{"formula": "amorphous In-Zn oxide (In:Zn = 1:1)", "case": "O atom (bonded to 3 In and 1 Zn; 3.07 Å from the defect) at an O vacancy holding one H (charge +1; as H on metal; the missing O was bonded to 2 In and 1 Zn; nearest metals Zn at 1.9 Å, In at 1.9 Å, In at 2.1 Å, Zn at 3.4 Å and Zn at 3.5 Å)", "xc": "LAK on r2SCAN geometries", "remark": "such values missed their lab check; a learned potential made the glass; the sign means little, as η is near 1", "quadrupole coupling C_Q of ¹⁷O [MHz]": -1.60}
{"formula": "a-InGaO (In:Ga = 1:5)", "case": "O atom (bonded to 3 Ga at 1.82 to 2.08 Å), defect-free, quenched sample 2", "xc": "LAK on r2SCAN geometries", "remark": "such values missed their lab check; a learned potential made the glass", "quadrupole coupling C_Q of ¹⁷O [MHz]": -4.21}
{"formula": "amorphous InGaZnO4 of low density (5.24 g/cm³)", "case": "O atom (bonded to 2 In and 1 Ga; 2.93 Å from the defect) at interstitial H (charge -1; as H on metal; nearest metals Zn at 1.7 Å, Zn at 1.8 Å, Zn at 3.5 Å, Ga at 3.6 Å and In at 3.7 Å)", "xc": "HSE06 on r2SCAN geometries", "remark": "such values missed their lab check; a learned potential made the glass; usually not the lowest form at this charge; includes a lasting rearrangement of the glass", "quadrupole coupling C_Q of ¹⁷O [MHz]": 4.99}
{"formula": "amorphous In-Ga-Zn oxide (In:Ga:Zn = 1:1:2)", "case": "O atom (bonded to 2 In, 1 Ga and 1 Zn at 1.91 to 2.32 Å), defect-free, quenched sample 1", "xc": "HSE06 on r2SCAN geometries", "remark": "such values missed their lab check; a learned potential made the glass", "quadrupole coupling C_Q of ¹⁷O [MHz]": -1.92}